compound & space group & case & method & remark & result \\
\hline
normal Ga–O bond near the Al$_{2}$O$_{3}$/In$_{0.5}$Ga$_{0.5}$As interface on the (110) face & - & 0.0 Å into the amorphous Al2O3 from interface 1, the upper (110) face of In0.5Ga0.5As against Al2O3, total charge 0, reaction: Ga-O + H2 → Ga-H + H-O & DFT-HSE06 & one path at one site in one model; not checked against measurements & energy of the initial state relative to the neutral site alone and H2 in the gas 0.36 eV; energy of the transition state relative to the neutral site alone and H2 in the gas 0.96 eV; energy of the final state relative to the neutral site alone and H2 in the gas 0.60 eV \\
a-InGaZnO$_{4}$ at a low density of 5.53 g/cm³ & - & O atom (neighbours Ga at 1.82 Å (which has 4 O), Ga at 1.82 Å (3 O), In at 2.16 Å (6 O); 3.1 Å from the defect) at an O vacancy with one H 2.3 Å away (charge 0; as H on metal; the missing O was bonded to 1 Ga and 2 Zn; the metals nearest to the vacant site are Ga at 1.6 Å, Zn at 2.0 Å, Zn at 2.7 Å, Ga at 3.0 Å and Ga at 3.7 Å) & HSE06 on r²SCAN geometries & a learned potential made the glass; the structure isn't a minimum in HSE06; it may ionize in a larger cell; this form is never the stable one in HSE06 & net s spin on the atom (in its PAW sphere) 0.006 electrons; net p spin on the atom (in its PAW sphere) 0.035 electrons \\
clean (110) surface of molybdenum & - & band of the up-and-down vibration of H bonded to three Mo (mixed with the in-plane vibration of H bonded to three Mo; one mode per cell) at the reacting site after the step BH3 → BH2* + H*, cell area 1.1 nm² & r²SCAN+rVV10 & such values missed their lab check in r2SCAN+rVV10; the product may have lower forms & harmonic wavenumber 1173 cm-1; harmonic wavenumber with D in place of H 833 cm-1 \\
a single Sn adatom at a close-packed step of Ta(110) & - & - & DFT-PBEsol & - & energy at the step's foot relative to the terrace -0.974 eV \\
amorphous phase of In-Ga-Zn-O with 1:4:1 cation stoichiometry & - & H atom (neighbours In at 1.90 Å (which has 4 O), In at 2.10 Å (5 O); nearest O at 2.48 and 2.63 Å) at interstitial H (charge -1; as H on metal; nearest metals In at 1.9 Å, In at 2.1 Å, Ga at 2.8 Å, In at 3.0 Å and Ga at 3.0 Å) & DFT-r2SCAN & such values missed their lab check, which had only other elements; a learned potential made the glass; usually not the lowest form at this charge & quadrupole coupling C_Q of ²H 0.030 MHz; field-gradient asymmetry η 0.85 \\
otherwise H-covered diamond(001)-2×1 & - & reaction CH3* + H* → CH4(g) (recombinative desorption) at the two atoms of one dimer (C-CH3 and C-H), 1.01 nm² surface cell & RPBE//r²SCAN+rVV10 & not checked against measurements & reaction energy (to the separated products) 2.15 eV; reaction energy (to the adsorbed products, before desorption) 2.21 eV; desorption energy of the gaseous product -0.06 eV \\
Si(100)-(2×1), with one OH and one H on each dimer, and every OH on the same side of the row & - & gain peak (mostly the antisymmetric C-H stretch of CH3 bonded to Si) in the infrared difference spectrum (after less before, reacting groups only, field normal to the surface, 20 cm-1 line width) of the step O-H* + SiMe3(NMe2) → O-SiMe3* + HNMe2, 1.2 nm² cell & r²SCAN+rVV10 & not checked against measurements; the product may have lower forms & infrared intensity gained (per cell, as that of one line of the same height) 16 km/mol \\
clean m-HfO$_{2}$(001) & - & O atom (in C3H7O; bonded to C, and to Hf of the surface; accepting an H bond from O) of reacted iPrOH (split into C3H7O (on Hf) and H (on O)), adsorbate coverage of 0.95 per nm² & HSE06 ΔSCF on r²SCAN+rVV10 geometries & its lab check passed, but had no case like this; the surface is metastable, as it has a lower form; other products may be lower & core-level O 1s binding energy (from the vacuum level of the adsorbate-free surface, calibrated to one measured line) 536.60 eV; core-level O 1s binding-energy shift (relative to the substrate's own line) 0.56 eV \\
hafnium(IV) sulfide (HfS$_{2}$) & P$\bar{3}$m1, No. 164 & (10$\bar{1}$0) face, 1T polytype, sulfur-terminated on both sides, 15.7 Å slab relaxed in a 1×1 cell, cut across a 1.05 Å interplanar gap & r²SCAN+rVV10 & may depend on the slab's thickness; may be a surface state & depth of the highest filled level below the vacuum level 6.81 eV \\
reaction 54/13 ZrAl3(s) + Zr(CH3O)(MeCp)2(CH3)(g) → 1/3 Al2O3(s) + 2.949 Al4C3(s) + 67/13 ZrC(s) + 10 H2(g) & - & - & optB88-vdW//rev-vdW-DF2 & this method missed its lab check, putting depositions too far uphill & electronic reaction energy -7.47 eV; reaction free energy with each gas at 1 bar (200 °C) -14.07 eV; reaction free energy with each gas at 1 bar (300 °C) -14.94 eV; reaction free energy with each gas at 1 bar (400 °C) -15.84 eV \\
zinc-blende GaAs & F-43m & Sn on Ga's site next to a vacancy of As, net spin 0 μB at charge 0 and 1 μB at charge -1 & DFT-HSE06 & the same atoms are lower as another defect; such energies were too low in their lab check & vertical photoionization energy (electron release from charge -1) 0.57 eV; vertical emission energy if radiative (hole capture at charge -1) 0.78 eV \\
amorphous phase of In-Ga-Zn-O with 2:1:2 cation stoichiometry & - & O atom (bonded to 1 In, 1 Ga and 1 Zn; 3.84 Å from the defect) at an O vacancy with one H 3.5 Å away (charge -1; as H on metal; the missing O was bonded to 1 In, 1 Ga and 1 Zn; the metals nearest to the vacant site are Zn at 1.7 Å, In at 1.9 Å, In at 2.4 Å, Zn at 3.3 Å and In at 3.4 Å) & LAK on r²SCAN geometries & such values missed their lab check; a learned potential made the glass; it may ionize in a larger cell; metals trap two of the electrons, and in HSE06 such forms are almost never as stable as charge +1 & quadrupole coupling C_Q of ¹⁷O 4.91 MHz \\